Computed values

With GGA-PBEsol, we obtain for O interstitial at the asymmetric Σ75 (3 -4 0)/(2 -11 10) grain boundary in bcc W (52.2°) (site ranked 2 of 117 from the most stable by a learned potential, 0.66 solute atoms per nm²) (remark: not checked against measurements) a segregation energy from its most stable site in bulk W (negative if bound) of -3.15 eV.